First-principles data

| compound | symmetry | case | theory | result |
|---|---|---|---|---|
| calcium dicarbide-III | - | - | HSE06 hybrid DFT | calculated smallest direct gap 4.136 eV |
| MgCdZn2S4 | P-42m | +1% (001) biaxial strain | HSE06 hybrid DFT | calculated smallest direct gap 3.090 eV; energy relative to the unstrained cell 0.955 meV/atom; mean in-plane stress, positive in tension 0.690 GPa |